DFT results

## ordered Zr2Ni2Al0.5Ga0.5Sb (space group I-4, #82)
r2SCAN results
enthalpy of formation: -0.78 eV atom⁻¹

## Zr3Cu4Si2 (space group P-62m, #189)
HSE06 results
density of states within about 0.2 eV of the Fermi energy: 0.295 states/eV per atom

## RhCu3 (space group Pmm2, #25)
PET-MAD-S 1.6 (machine-learned potential) results
remark: without LO-TO splitting
maximum zone-center phonon frequency (no LO-TO splitting): 271 cm-1

## ScZrGa (space group P4/nmm, #129)
PBEsol results
density of states within about 0.2 eV of the Fermi energy: 0.750 states/eV per atom
polycrystalline shear modulus in the Voigt-Reuss-Hill approximation: 45.46 GPa
Young's modulus (Voigt–Reuss–Hill average): 116.8 GPa
single-crystal elastic constant C11: 146.8 GPa
single-crystal elastic constant C12: 40.38 GPa
single-crystal elastic constant C13: 77.49 GPa

## Mg2YCo2 (space group I4/mmm)
r2SCAN results
average volume per atom: 19.2 Å^3/atom

## T′-La2CuO4, (100) biaxial strain, ε = -2.25%
r2SCAN results
cell parameter along the c axis: 12.34 Å
density: 6.861 g cm⁻³
average nearest-neighbor distance: 2.191 Å
shortest La–neighbor distance in the first coordination shell: 2.349 Å
maximum first-shell La–neighbour separation r_max: 2.370 Å
lattice strain Δd/d_0 of the (100) planes: 2.119 %
measured: unstrained La2CuO4 (Cmce): density 7.03 g/cm³ (single crystal, annealed in N2); unstrained La2CuO4 (tetragonal, I4/mmm): a = 3.814, c = 13.15 Å (tetragonal approximation of orthorhombic structure)

## PbHgZn2S4 (space group R3m, #160)
PBEsol results
remark: without LO-TO splitting
maximum zone-center phonon frequency (no LO-TO splitting): 323 cm-1

## Cd3Zn2S5 (space group R3m)
PBEsol results
lowest ω_opt(Γ) (< 0 if imaginary): 31.17 cm-1